Calculated properties

Within RPBE, Sr₂Cd₃Ga(201̄) surface [Cm, no. 8] (remark: relaxed again to a volume 9% larger than its try's) is found to have an E_ad of N using RPBE of 0.32 eV.
Within r²SCAN, Mg5MnRh6 [Cmmm] is found to have a shear modulus G of 73 GPa and a Young modulus of 185 GPa.
Within r²SCAN, VNiGa [P6₃/mmc, no. 194] is found to have a largest atomic magnetic moment of 1.53 μB, a magnetization of 0.00 T, a magnitude of the spin polarisation P at the Fermi energy of 0.00 % and an energy gain of the FM state over the most stable alternative spin configuration of -165 meV per magnetic atom.
Within r²SCAN, MgCoAl₂(130) surface [Cmcm, no. 63] (non-spin-polarized) is found to have a specific surface energy of 1.28 J m⁻².
Within r2SCAN+rVV10, GaSiO₃ [P3̄1m, no. 162] is found to have a total magnetic moment per atom of 0.00 μB/atom.
Within GGA-PBEsol, Nb₄AlC₂ [P6₃/mmc, no. 194] is found to have a total magnetic moment per atom of 0.00 μB/atom.
Within r2SCAN+rVV10, Ba₂P₂S₅ [Pca2₁, no. 29] is found to have a shear modulus G of 16 GPa and a Young modulus of 41 GPa.
Within r2SCAN+rVV10, rock-salt yttrium monosulphide [Fm3̄m, no. 225] is found to have a r2SCAN full-QHA average linear CTE at 300 K of 11.6 10⁻⁶/K and a fraction of the positive contribution to thermal expansion canceled by modes with negative Grüneisen parameters at 300 K (r2SCAN) of 0.00 %.
AuSc₇In₈F₄₈ [R3̄, no. 148] was studied in PBE0, where its E_f equals -3.22 eV/atom.
Ca2Ni2Zn [Immm] was studied in r2SCAN+rVV10, where its mass per unit volume equals 4.68 g/cc, its decomposition energy (negative if stable) equals -7 meV/atom, its cohesive energy per atom equals 3.37 eV/atom and its electronic density of states at the Fermi level N(E_F) equals 0.50 per eV per atom.
Li₁₂AuPa₃Se₁₆ [C2, no. 5] was studied in r2SCANh, where its E_f equals -1.34 eV/atom.
PdGe₁₅Te₈Se₈(111̄) surface [P1, no. 1] was studied in r²SCAN, where its specific surface energy equals 0.34 J m⁻².
Within r²SCAN, Nd₂CuGe₃(012) surface [Fmmm, no. 69] is found to have a specific surface energy of 1.01 J m⁻².
NaCa₇V₈O₁₆ [C2/m, no. 12] was studied in HSE, where its mass per unit volume equals 4.41 g/cc and its decomposition energy (negative if stable) equals 20 meV/atom.
CuAsTe [Pnma] was studied in r²SCAN, where its minimum anti-site pair energy equals 0.64 eV.
Within r2SCAN+rVV10, ordered Mg₀.₂₅Cd₀.₇₅Se [P4̄3m, no. 215] (gap: HSE06, wavelength: 589, thickness: 500) is found to have a computed E_P at the smallest direct gap of 10.19 eV.
Within r²SCAN, Ca₂Pd₃AuSi₄(113) surface [P4̄m2, no. 115] is found to have a specific surface energy of 1.16 J m⁻².
The Feᵢ defect in ordered Hf₀.₂Zr₀.₈C [I4/mmm, no. 139] was studied in r²SCAN, where its E_bind (single Fe interstitial) equals -5.48 eV, its volume change on inserting one Fe atom equals 16.9 Å3 and its Δμ_tot of the cell upon incorporation of a single Fe atom equals 3.37 μB.
Interstitial C in Hf8C4N [R-3m] was studied in r²SCAN, where its E_bind (single C interstitial) equals 2.70 eV, its volume change on inserting one C atom equals 3.9 Å3 and its Δμ_tot of the cell upon incorporation of a single C atom equals 0.00 μB.
PtGeBi [P2/m, no. 10] was studied in r²SCAN, where its volume per atom equals 22.7 Å³ per atom.
CaNiIn₄ [Cmcm, no. 63] was studied in r²SCAN, where its E_f equals -0.38 eV/atom.
Within r²SCAN, Ce₃Bi₂S [Immm, no. 71] is found to have an E_f of -1.50 eV/atom.
Within r²SCAN, BaSi(PO4)2 [C2/m] is found to have a shear modulus G of 62 GPa and a Young modulus of 150 GPa.
Within r2SCAN+U, langasite Ba₃Fe₃NbSi₂O₁₄ is found to have an E_f of -2.79 eV/atom.
Cd2GeSiP4 [I-4] was studied in the study of doping limits (r2SCAN, against HSE06's band edges), where its n-type doping limit below the CBM equals 0.28 eV, its p-type pinning level E_pin − E_VBM equals 0.03 eV and its max(n-type doping limit below CBM, p-type doping limit above VBM) equals 0.28 eV.
Within learned potential, on a structure that it relaxed and DFT didn't, LiOs₂O₆(101̄0) surface [P321, no. 150] (slab: large) is found to have a MLIP adsorption energy of H (MLIP-relaxed structure, no DFT relaxation) of -1.01 eV, a MLIP adsorption energy of S (MLIP-relaxed structure, no DFT relaxation) of 0.18 eV and an E_ads(H) − E_ads(S) from an MLIP (MLIP-relaxed structure, no DFT relaxation) of -1.19 eV.
Within r2SCAN+rVV10, ordered Rb₂Se₀.₅S₀.₅ [P4/mmm, no. 123] is found to have a total magnetic moment per atom of 0.00 μB/atom.
Within HSE, lanthanum orthoantimonate [P2₁/c, no. 14] is found to have a computed band gap of 4.10 eV.
Ir₃Al(101) surface [Imm2, no. 44] was studied in r²SCAN, where its specific surface energy equals 2.35 J m⁻².
Within r2SCAN+rVV10, MgPt₇Si₂ [I4/mmm, no. 139] is found to have a total magnetic moment per atom of 0.00 μB/atom.
Within r²SCAN, Nb₆RuPd [Pm3̄, no. 200] is found to have a mass per unit volume of 9.25 g/cc, a decomposition energy (negative if stable) of 15 meV/atom, a cohesive energy per atom of 6.33 eV/atom and an electronic density of states at the Fermi level N(E_F) of 0.70 per eV per atom.
ThCr2Si2-type BaNi₂As₂ was studied in r²SCAN, where its shear modulus G equals 29 GPa and its Young modulus equals 76 GPa.